Calculated properties

DFT-r2SCAN gives ThB12 [Fm-3m, No. 225] a NN B–B separation of 1.75 angstrom and a first-neighbor distance r(Th–B) of 2.83 angstrom. r²SCAN+rVV10 predicts that Ba2Ca2As2O [I4/mmm] has an electron DOS effective mass of 0.33 m_0, an effective conduction band density of states (300 K) of 4.7e+18 cm⁻³, a splitting between the lowest and second-lowest conduction bands of 1.16 eV, an effective mass of holes of 0.34 m_0, a mdh* of 0.80 m_0 and a valence band effective density of states Nv at 300 K of 1.8e+19 cm⁻³. r²SCAN+U gives FrNi(CO3)2 [R-3, No. 148] a first-neighbor distance r(C–O) of 1.28 angstrom, a first-neighbor distance r(Ni–O) of 2.03 angstrom and a first-neighbor distance r(Fr–O) of 3.10 angstrom. DFT-r2SCAN predicts that Ba2Cu2O3 [C2/m, No. 12] has an electron effective mass me* at 31° from a of 0.58 m_0, an electron effective mass along the b axis of 1.5 m_0 and a me* at 31° from the ab-plane normal of 1.7 m_0.